We ran LAK with a full core hole on r2SCAN geometries on an O atom (neighbours Zn at 1.98 Å (which has 4 O), In at 2.03 Å (4 O), In at 2.13 Å (6 O); 2.42 Å from the defect) at an O vacancy (charge +2; the missing O was bonded to 1 In, 1 Ga and 2 Zn; nearest metals Zn at 2.1 Å, Zn at 2.3 Å, In at 2.5 Å, Zn at 3.0 Å and Ga at 3.1 Å) in InGaZnO4 quenched into the amorphous state at 3 K ps⁻¹ (smeared by 1 eV, energy axis anchored to the peak position measured for ZnO) (remark: not checked against measurements; a learned potential made the glass; includes a lasting rearrangement of the glass) and found that its maximum cross-section σ_max of the 1st of 2 O K-edge absorption peaks is 1.00 Mb and its O K-edge absorption cross section at the 2nd of 2 peaks is 0.51 Mb.